| Crystal | Case | Functional | Remark | Adsorption energy (negative if bound) [eV] |
|---|---|---|---|---|
| (CH₃)₂NNH₂ adsorbed on the (111) surface of Ir precovered with 2.5 Me-amd per nm² | 1.61 nm² cell, Me-amd: N,N'-dimethylacetamidinate | r2SCAN+rVV10//rev-vdW-DF2 | the same calculation in rev-vdW-DF2 missed its lab check on clean surfaces | -1.30 |